ZrVNb2N4 (space group Pmm2, No. 25) by PBEsol → density of states within about 0.2 eV of the Fermi level 0.448 states/eV per atom, shear modulus (Hill average) 178.3 GPa, Young's modulus (Hill average) 449.2 GPa, Poisson's ratio (Hill average) 0.260, longitudinal speed of sound in a polycrystal 8.421 km/s, transverse speed of sound in a polycrystal 4.797 km/s
TaMoN (space group P4/nmm, No. 129) by TPSS → density of states within about 0.2 eV of the Fermi level 0.265 states/eV per atom